Computed values

formula  space group  case  functional  remark  distance between the Nb-N neighbours that the load stretches most (at 10% compressive strain) [Å]  distance between the Nb-N neighbours that the load stretches most (at 12% compressive strain) [Å]  distance between the Nb-N neighbours that the load stretches most (at 14% compressive strain) [Å]  distance between the Nb-N neighbours that the load stretches most (at 16% compressive strain) [Å]  distance between the Nb-N neighbours that the load stretches most (at 17.3% compressive strain) [Å]  distance between the Nb-N neighbours that the load stretches most (at 18% compressive strain) [Å]
NbN  Fm-3m, no. 225  compressive loading in the [111] direction, uniaxial stress state  r2SCAN  in r2SCAN the structure is unstable, or nearly so, even before it's strained  2.196  2.196  2.200  2.205  2.208  2.210